{"formula": "ordered Sc₀.₃₇₅In₀.₂₅Al₀.₃₇₅N", "sg": "Cm", "xc": "SCAN", "hole effective mass (harmonic mean over directions) [mₑ]": 0.514}
{"formula": "intermetallic TiTaCoAl", "sg": "Pmmm", "xc": "PBE", "theoretical density [g/cm³]": 8.792, "mean NN distance [Å]": 2.689, "lattice parameter along the a axis [Å]": 3.601, "lattice parameter b [Å]": 3.995, "cell parameter along the c axis [Å]": 4.131, "⟨d_NN⟩ (Ta site, 14-fold coordination) [Å]": 2.887}
{"formula": "VReS4", "sg": "P-3m1", "case": "+1.5% biaxial strain in the (0001) plane", "xc": "optB88-vdW", "N(E) within ~0.4 eV of E_F [states/eV per atom]": 0.680, "spin polarization P close to the Fermi level [%]": -8.25, "maximum atom-resolved spin moment [Bohr magnetons]": 0.665}
{"formula": "intermetallic In₅Sn", "sg": "R32", "xc": "PBE+SOC", "mean atomic volume [A^3/atom]": 28}
{"formula": "KSc2AgO4", "sg": "C2/m", "xc": "LDA", "remark": "doubtful: it includes the strain energy of another functional's geometry", "ΔH_f [eV atom⁻¹]": -2.8}
{"formula": "cobalt magnesium aluminum oxide (CoMgAl₄O₈)", "sg": "F4̄3m", "xc": "PBEsol", "theoretical density [g/cm³]": 3.994, "mean NN distance [Å]": 1.921, "lattice parameter along the a axis [Å]": 8.096, "⟨d_NN⟩ (Al site, 6-fold coordination) [Å]": 1.920}
{"formula": "intermetallic RuCoSnAl", "sg": "P4mm", "case": "+2% equibiaxial strain in (001), other strain components zero", "xc": "PBE", "mean NN distance [Å]": 2.663, "minimum distance from Ru to its nearest neighbors [Å]": 2.650, "distance from Ru to its farthest first-shell neighbor [Å]": 3.162}
{"formula": "ordered Sc₀.₅In₀.₅N", "sg": "Fd3̄m", "xc": "PBEsol", "effective mass of electrons [mₑ]": 0.27}